HSE run on substitutional Ir on the Mo site in freestanding 2H-MoSe2 monolayer (remark: the defect holds the carrier little better than the perfect sheet does; such values missed their lab check) finished: (−1/−2) defect level above the top of the valence band = 2.46 eV, (−1/−2) defect level below the bottom of the conduction band = -0.48 eV, vacuum-aligned ε(-1/-2) = -3.27 eV
PBEsol on r2SCAN geometries run on Ga_i in amorphous Ta2N, largest interstitial voids as initial sites, relaxed, arithmetic mean over sites (remark: not checked against measurements; a learned potential made the glass) finished: solution energy relative to bulk Ga = -0.47 eV